Calculated properties

formula, method, remark, reaction enthalpy at 298 K [kJ/mol]
gas-phase protolysis MoH2Cp2 + (CH3)3CNH2 → MoH((CH3)3CNH)Cp2 + H2, PBE0-D3(BJ)//ωB97X-D3(BJ), the same calculation in ωB97M-V missed its lab check on transition metals' reaction enthalpies, 75.2
the gas-phase protolysis Ta(CH3O)5 + HCOOH → Ta(CH3O)4(HCOO) + CH3OH, PBE0-D3(BJ)//ωB97X-D3(BJ), the same calculation in ωB97M-V missed its lab check on transition metals' reaction enthalpies, -43.1